Calculations on the gas-phase dissociative ionization e⁻ + TaF4(OtBu) → TaF4 + OtBu⁺ (rearranged) + 2 e⁻ with PBE0-D3(BJ)//ωB97X-D3(BJ) (remark: not checked against measurements) yield a thermochemical threshold E_th(0 K) of 10.58 eV.